compound, space group, case, functional, remark, result, expt.
Ta₄Nb₃VC₈, P2/m, -, HSE06 hybrid DFT, -, density of states within about 0.4 eV of the Fermi level 0.298 states/eV per atom, -
K₂PtSb₂, Cmcm, -, HISS, doubtful, hole mass (harmonic mean over directions) 0.310 m_e, -
SrZn2GeSi, I4mm, "(100) surface, 4.3 Å film", r2SCAN+SOC, -, work function 3.36 eV, -
Ca₂MgAg₄Al₃, P-4m2, -, AM05, -, density of states within about 0.4 eV of the Fermi level 0.503 states/eV per atom, -
Ba2SrMg3O6, C2, -, SevenNet-0 (machine-learned potential), -, formation energy -2.61 eV/atom, -
Zn₂SeTe, I-42d, -, SG4, -, electron effective mass 0.09 m_e, -
IrCo₅Al₆, Cmmm, -, PET-OMat-S (machine-learned potential), -, shear modulus (Hill average) 98.01 GPa; Young's modulus (Hill average) 249.3 GPa; Poisson's ratio (Hill average) 0.272; longitudinal speed of sound in a polycrystal 6.465 km/s; transverse speed of sound in a polycrystal 3.620 km/s; elastic Debye temperature 523.9 K, -
SmCo2B2, I4/mmm, -, r2SCAN meta-GGA, -, density of states within about 0.2 eV of the Fermi level 1.289 states/eV per atom; spin polarisation near the Fermi level 72.50 %; largest spin moment on one atom 5.489 μB, -
Y3ScO6, Cmc21, "neutral Y-on-Sc antisite, 40-atom cell, from the pure elements", rVV10, doubtful: it includes the strain energy of another functional's geometry, formation energy 0.51 eV, -
W3Mo, I4/mmm, "neutral W vacancy (site 1 of 3), 32-atom cell", r2SCAN+SOC, -, density of states within about 0.4 eV of the Fermi level 0.504 states/eV per atom, -
Ta₇Si, I4/mmm, -, r2SCAN meta-GGA, -, density of states within about 0.4 eV of the Fermi level 0.895 states/eV per atom, -
Sr2FeTaO6, -, "(010) film, about 11 Å thick, with S for the outermost O", r2SCAN meta-GGA, -, electron affinity 6.11 eV, -
Sr₂ScZrO₆, C2/m, "fluorine replacing oxygen (3-fold site), on 1 of 18 sublattice sites", SevenNet-l3i5 (machine-learned potential), -, substitution energy -3.35 eV, -
KIrF₆(11-20), R-3m, 11.4-Å-thick slab, HISS, -, magnetic moment 0.25 μB/atom, -
Ba₂VPO₇, Cm, -, HSE06 hybrid DFT, -, calculated widest gap near the Fermi level 5.045 eV; calculated gap between filled and empty levels 5.045 eV, -
V5Mo3, P4/mmm, "(110) surface, 6.4 Å film", HSE06 hybrid DFT, -, work function 4.85 eV, -
Ag2MoBr6, R-3, -, PBEsol+DMFT, -, calculated band gap 0.00 eV, -
RbMgBi, P4/nmm, -, HSE06 hybrid DFT, -, volume 36.1 Å³/atom, -
LiTaIrAl(110), F-43m, 15.1-Å-thick slab, HSE06 hybrid DFT, -, calculated band gap 0.00 eV, -
MgTi₄N₅, Immm, "neutral vacancy on the nitrogen sublattice (site 2 of 3), supercell of 50 atoms", HSE06 hybrid DFT, -, density of states within about 0.4 eV of the Fermi level 0.249 states/eV per atom, -
La₂Co₅B₄, Fmmm, "ruthenium replacing cobalt (site 1 of 3), on 1 of 15 sublattice sites", DFT (PBEsol), -, density of states within about 0.4 eV of the Fermi level 0.417 states/eV per atom, -
Zr₃Ni(100), Cmcm, 8.0-Å-thick slab, DFT-LDA, doubtful: it includes the strain energy of another functional's geometry, surface energy 2.08 J/m2, -
Ga₅AlN₃P₃, Cm, -, r2SCAN meta-GGA, -, lattice constant a 11.53 Å; lattice constant b 3.537 Å; lattice constant c 9.857 Å, -
ilmenite NiTiO₃, R-3, -, PBEsol+SOC, not the ground state, "largest spin moment on one atom 1.512 μB; largest orbital moment on one atom, in size 0.148 μB", "ordered moment 2.3 μB (for Ni, neutron diffraction)"